Calculated properties

TaNiAl2 (space group P4/mmm) by PBEsol -> atomic volume 14 A^3/atom
ordered InSeBr0.5I0.5 (space group Cm, No. 8) by r2SCAN+D3(BJ) (remark: without LO-TO splitting) -> ω_max(Γ) 244 1/cm
intermetallic CrMo3Ru2 (space group R-3m, No. 166) by revTPSS -> near-Fermi-level density of states (DOS, window half-width ≈ 0.4 eV) 0.767 states/eV per atom
ordered Rb0.5Li0.5CuBr2 (space group I222, No. 23) by vdW-DF-C09 -> electron effective mass 0.59 m0
La4SeS3Cl4 (space group Pm, No. 6) by PBEsol -> average ε_∞ 6.738, n_avg (long-wavelength limit, mean over directions) 2.596
strontium silver telluride SrAg2Te2 (space group P-3m1, No. 164) by r²SCAN -> atomic volume 29 A^3/atom
intermetallic SrMgSn3 (space group I-4m2, No. 119) by HSE06 -> lowest zone-centre optic mode frequency (negative when imaginary) 42.63 1/cm
ordered SnS0.2Se0.6Te0.2 (space group R3m, No. 160) by r²SCAN -> atomic volume 28 A^3/atom
tetragonal barium plumbate, -1% biaxial strain in the (100) plane by r2SCAN+rVV10 (remark: doubtful: the gap is so narrow that the bands may be crossed or inverted) -> theoretical lowest direct bandgap 0.136 eV
magnesium palladium hydride Mg2PdH4 (space group I4/mmm, No. 139) by r²SCAN -> crystallographic density D_x 4.143 g cm⁻³, ⟨d_NN⟩ 1.829 Å, lattice parameter a 3.131 Å, c-axis lattice parameter 13.01 Å, mean Mg-site bond distance (CN = 4) 1.985 Å
zinc-blende boron phosphide (space group F-43m, No. 216), -2% uniaxial strain along [110] by LDA -> strain energy per atom 5.715 meV atom⁻¹, uniaxial normal stress (compression negative) -8.072 GPa
Ta3In (space group Cmmm) by HSE06 (remark: doubtful: it includes the strain energy of another functional's geometry) -> relative energy vs. the P4/mmm polymorph 52.08 meV atom⁻¹